formula, system, theory, Ce–O_carboxyl bond distance [Å], r(Ce-oxo) [Å], shortest bond distance between cerium and an aqua ligand [Å], maximum Ce–O(water) bond length [Å]
aqueous [CeO(C2H5NO2)(H2O)5]²⁺, "pentagonal bipyramidal, singlet, ligand bound by 1 carboxyl O, protonated at amine N; ligand, in any protonation state: glycinate", B3LYP-D4/C-PCM with no outer waters, 2.428, 1.834, 2.552, 2.588